Computed values

CuBSe₂(110) surface (C2/m), outermost layer a half layer of Cu, subsurface B / DFT-r2SCAN / surface energy per unit area: 0.33 J/m^2
BaMn₂Sn₂(101) surface (I4/mmm), outermost layer Sn, subsurface Mn / DFT-r2SCAN / surface energy per unit area: 1.00 J/m^2
Ti₂V₂C₃(311̄) surface (C2/m), outermost layer V, subsurface Ti₂C₃ / DFT-r2SCAN / surface energy per unit area: 2.13 J/m^2
Fe2O3 (Pna21), (120) surface, ending in O (out of Fe2O4) over half a plane of O, half a plane of Fe2O2, half a plane of Fe4O4, half a plane of Fe2O2, half a plane of O, Fe, Fe2O3 (out of Fe2O4) and O / r2SCAN+U / surface energy per unit area: 1.25 J/m^2; vs experiment: Fe2O3 (R-3c): mean surface energy 1.357 J/m²
monoclinic Ga₂O₃(201̄) surface, outermost layer Ga, subsurface O / DFT-r2SCAN / surface energy per unit area: 1.08 J/m^2
Ba₇Ir₆O₁₉(001) surface (C2/m), outermost layer Ba, subsurface O / DFT-r2SCAN / surface energy per unit area: 0.59 J/m^2
C14H14CuN4O8 (P-1), (01-1) surface, ending in H over H (out of CH), C (out of CH), O, H (out of CH), CN, C (out of CH) and CH / r2SCAN+rVV10 / surface energy per unit area: 0.28 J/m^2
MgZr₂O₅(001) surface (Cmcm), outermost layer a half layer of MgO, subsurface O / DFT-r2SCAN / surface energy per unit area: 1.17 J/m^2
CaMgOS (Pca21), (010) surface, ending in CaS over MgO / DFT-r2SCAN / surface energy per unit area: 0.45 J/m^2
C40 TaSi₂(101̄0) surface (P6₄22), outermost layer a half layer of Ta, subsurface 2 Si / DFT-r2SCAN / surface energy per unit area: 2.40 J/m^2
Sc₄Bi₃Te(110) surface (Cmmm), outermost layer a half layer of BiTe, subsurface 2 Sc / r2SCAN+rVV10 / surface energy per unit area: 1.21 J/m^2
Mg₂Cd₃TeS₄(1110) surface (I4̄m2), outermost layer CdS, subsurface Mg / r2SCAN+rVV10 / surface energy per unit area: 0.56 J/m^2